rev-vdW-DF2 predicts that a (11-20)-oriented surface of Co2NiSi6 (space group P-3m1) (3.8 Å film) (remark: doubtful: it includes the strain energy of another functional's geometry) has a surface energy of 1.73 J/m2.
PW91 gives a (110)-oriented surface of zinc blende HgS (6.2 Å film) (remark: doubtful: it includes the strain energy of another functional's geometry) a surface energy of 0.22 J/m2.